HfF4 (100) surface, top Hf atom (originally bonded to 6 F) carrying 4 CH3COO (the surface has 4 F fewer), periodic surface cell, 1.52 nm² in area by r²SCAN+rVV10 (remark: a state may be metastable) -> atomic charge of Hf from Bader analysis 2.90 e, net Bader charge of all ligands -2.62 e, outward relaxation of the Hf atom 0.19 Å, smallest bond length linking the hafnium atom to the surface 2.10 Å, number of remaining Hf–surface bonds 4